Na5LuW4O16 (space group I41/a, no. 88); hybrid DFT (HSE06); computed band gap 6.10 eV
BaCd2Sb2 (space group P-3m1, no. 164); hybrid DFT (HSE06); computed band gap 0.48 eV
Sr2HgO2I2 (space group C2/m, no. 12); G0W0 with spin-orbit coupling; computed band gap 4.71 eV
Y2PBr2 (space group R-3m, no. 166); r²SCAN+rVV10; computed band gap 0.00 eV